First-principles data

[r²SCAN] MgIn2GeN4(010) slab in Pc: ionization energy = 4.9 eV
[r2SCAN+rVV10] digallium pentatelluride(110) slab in I4/m: ionization energy = 5.2 eV
[r²SCAN] CaTm2Se4(111) slab in P2/m (remark: 4f levels left out): ionization energy = 5.5 eV
[r²SCAN] CaY2Ge4O12(021) slab in Cmme: ionization energy = 6.4 eV